Simulation summary

With DFT-PBEsol, we obtain for Zn₃Ti₉C₂N in P3̄m1 a volume per atom of 13.8 Å3/atom.